Calculated properties

fluorinated hexagonal La2O3(0001) model with F, restructured, at a HF coverage of 6.7 per nm², simulation cell with a 1.20 nm² cross-section parallel to the surface by r²SCAN+rVV10 (remark: a rebuilt layer, which a real surface needn't reach; from a provisional projection) → average ICOHP of the intact O–La back bonds before surface modification (lifted surface O bonded to 1 added H) -4.11 eV, ICOHP_avg of retained O–La back bonds following the modification step (lifted surface O coordinated by 1 introduced H) -2.85 eV